When a surface O atom (bonded to Si, and to Si of the adsorbate; 0.4 Å below the adsorbate-free surface's top heavy atom) beside the adsorbed product of the step O-H* + SiMe3Cl → O-SiMe3* + HCl on amorphous SiO2 surface with OH at an areal density of 4.1 nm⁻² (adsorbate coverage of 0.69 per nm²) is calculated with HSE06 ΔSCF on r²SCAN+rVV10 geometries (remark: its lab check passed, but had no case like this; one small patch, and a learned potential made the glass; the surface is metastable, as it has a lower form; the product may have lower forms), the O 1s BE (vs. E_vac of the adsorbate-free surface, one-point calibration to experiment) is 537.55 eV and the O 1s core-level shift with respect to the substrate line is -0.62 eV.